Simulation summary

At the r2SCAN+rVV10 level, Ba4CaTe5 in #166 shows a bulk modulus B0 of 34 GPa.
At the r²SCAN level, La2CrAl3 in #166 shows a bulk modulus B0 of 67 GPa.